Computed values

Task: estimate the r²SCAN result for trigonal Eu2LuS3 in P-3m1.
Answer: states at the Fermi level 0.30 per eV per atom

Q: What does r2SCAN+rVV10 give for LaSn2S4 in Cmcm?
A: The absorption of a small sphere in water (400 to 700 nm) is 7.7 μm²/μm³ and the absorption of a small sphere in water (700 to 1350 nm) is 3.8 μm²/μm³.

Q: What does r²SCAN give for orthorhombic PdZr in Pmma?
A: The states at the Fermi level is 0.90 per eV per atom.

Q: What does r²SCAN give for monoclinic Ca3Cu4Zn2 in C2/m?
A: The resistivity times mean free path along worst axis is 19.0 ×10⁻¹⁶ Ω m².

Task: estimate the r2SCAN+rVV10 result for tetragonal Cl5CsPdRb2 in P4/mbm.
Answer: volume 30.7 Å³/atom

Task: estimate the r²SCAN result for HfNb2Mo in P4/mmm.
Answer: permittivity at 633 nm (ε1) -2.8 and permittivity at 633 nm (ε2) 28

Q: What does r2SCAN+rVV10 give for tetragonal Bi2LaLi in P4/nmm?
A: The volume is 28.2 Å³/atom.

Q: What does r2SCAN + spin-orbit coupling give for monoclinic AsS3Te in P2_1/c?
A: The valence spin splitting is 0.00 meV, the valence spin splitting coefficient α is 0.00 eV Å, the conduction spin splitting is 0.00 meV and the conduction spin splitting coefficient α is 0.00 eV Å.

Task: estimate the r²SCAN result for tetragonal CuEu2Pt3Si4 in P-4m2.
Answer: states at the Fermi level per eV per atom of its element (Eu 5d) 0.47, states at the Fermi level per eV per atom of its element (Eu 4f) 1.27, states at the Fermi level per eV per atom of its element (Pt 5d) 0.24, states at the Fermi level per eV per atom of its element (Cu 3d) 0.14 and states at the Fermi level per eV per atom of its element (Si 3p) 0.37

Q: What does r2SCAN+U shifted to the HSE06 gap give for rhombohedral F6NiZn in R-3?
A: The onset of direct absorption at 1 per μm is 3.72 eV, the calculated onset above band gap is 0.03 eV, the onset of direct absorption at 10 per μm is 3.83 eV, the direct absorption at 589 nm is 0.00 per μm and the efficiency of an ideal solar cell 0.5 μm thick by direct absorption is 0.5 %.

Task: estimate the r²SCAN result for tetragonal CoIrP2Sr in I-4m2.
Answer: interband ε2 (3 eV) 9.4 and interband ε2 (5 eV) 6.0

Q: What does r²SCAN give for Ca6Ag16N in Im-3m (remark: metallic, and in good metals electrons carry most of the heat)?
A: The bulk over shear modulus is 2.64, the longitudinal sound speed is 3.98 km/s, the transverse sound speed is 2.00 km/s, the mean sound speed is 2.24 km/s, the Debye temperature is 244 K and the minimum lattice thermal conductivity is 0.59 W/(m K).

Task: estimate the r²SCAN result for tetragonal MgRh5Sc2Si2 in P4/mbm.
Answer: permittivity at 633 nm (ε1) -2.1 and permittivity at 633 nm (ε2) 15

Task: estimate the r2SCAN+U result for monoclinic FeMnO8P2 in P2_1/m.
Answer: volume 11.4 Å³/atom

Task: estimate the HSE result for rhombohedral Mg9Si5 in R32.
Answer: calculated least direct gap 0.52 eV, calculated band gap with spin-orbit coupling 0.28 eV and calculated least direct gap with spin-orbit coupling 0.51 eV

Task: estimate the r²SCAN result for orthorhombic AuTa2Zn in Cmm2.
Answer: absorption of a small sphere in water (400 to 700 nm) 16 μm²/μm³ and absorption of a small sphere in water (700 to 1350 nm) 4.2 μm²/μm³

Q: What does r2SCAN+rVV10 give for tetragonal InTe in I4/mcm?
A: The mean Bader basin volume (In) is 25.0 Å³ and the mean Bader basin volume (Te) is 39.1 Å³.

Task: estimate the r²SCAN result for trigonal Al2CaSi2Sr in P-3m1.
Answer: resistivity times mean free path along worst axis 32.8 ×10⁻¹⁶ Ω m²

Q: What does r2SCAN+rVV10 give for rhombohedral S6Sr3U in R-3c?
A: The hole mass (in the ab plane) is 1.4 m_e and the hole mass (along c) is 1.0 m_e.

Q: What does r²SCAN give for orthorhombic As2Fr2Ga2O7 in Imm2?
A: The formation energy is -1.82 eV/atom.

Q: What does r²SCAN give for rhombohedral AsPd6SnSr2 in R-3m?
A: The nearest neighbours (Pd–As) is 2.40 Å, the nearest neighbours (Pd–Sn) is 2.60 Å and the nearest neighbours (Sr–Pd) is 3.25 Å.

Q: What does r2SCAN+rVV10 give for triclinic MoRe2Te4 in P1?
A: The energy above hull is 8 meV/atom, the cohesive energy is 4.79 eV/atom, the density is 9.23 g/cm³ and the formation energy with spin-orbit coupling is -0.187 eV/atom.

Q: What does r2SCAN+rVV10 give for triclinic C16H32CoN2O16P4 in P-1?
A: The net magnetic moment is 0.04 μB/atom.

Task: estimate the r2SCAN+U result for orthorhombic MnO8Sr4Ti in Cmmm.
Answer: largest spin moment within a sphere 2.56 μB